DFT results

transition-state theory on r²SCAN+rVV10 run on OH-terminated amorphous SiO₂ (4.1 OH nm⁻²), reaction O-H* + Ta(NtBu)(NMe2)3 → O-Ta(NHtBu)(NMe2)3* (Ta(NtBu)(NMe2)3 = (tert-butylimido)tris(dimethylamido)tantalum) at a full inhibitor layer of (dimethylamino)trimethylsilane (bound by SiMe3(NMe2) + H* → SiC3H9* + C2H7N; 2.8 per nm²), A = 1.45 nm², P = 10 Pa (remark: not checked against measurements; one patch of a glass that a learned potential made; the slab has a lower form; with estimated vibrations) finished: log10 of the prefactor of the reaction from the adsorbed state in s⁻¹ at 250 °C = 11.7, lg(k/s⁻¹) for the reaction starting from the adsorbed state, 250 °C = -11.0